Task: estimate the DFT-HSE06 result for Ti incorporated on the Bi sublattice (Ti_Bi) in rhombohedral Bi2Se3.
Answer: Ti–Se nearest-neighbour bond length for charge +1 2.54 Å, off-center distance of the Ti dopant, charge state +1 0.22 Å, Ti–Se nearest-neighbour bond length for charge 0 2.62 Å and off-center distance of the Ti dopant, charge state 0 0.23 Å

Task: estimate the DFT-HSE06 result for Ti on Sb's site in orthorhombic Sb2Se3 (space group Pnma) (on the 4c site with 5 Se neighbours at a mean 2.84 Å) (remark: this charge state isn't settled).
Answer: Ti–Se nearest-neighbour bond length for charge +1 2.30 Å, off-center distance of the Ti dopant, charge state +1 0.61 Å, Ti–Se nearest-neighbour bond length for charge 0 2.38 Å, off-center distance of the Ti dopant, charge state 0 0.55 Å, Ti–Se nearest-neighbour bond length for charge -2 2.53 Å and off-center distance of the Ti dopant, charge state -2 0.22 Å